First-principles data

- WPt3Ni, (010) thin film, around 14 Å in thickness, indices relative to the ordered structure's axes: TASK work function 4.9 eV
- NbS2H (R3m, rhombohedral): DFT-LDA mean electron effective mass 0.67 m_e
- La3Au3As2PH3 (R3, rhombohedral): vdW-DF2 elastic Debye temperature 232.6 K
- YCoGe2(100) surface (Cmcm, orthorhombic), film thickness 6.1 Å: SG4 density of states within about 0.2 eV of the Fermi level 0.783 states/eV per atom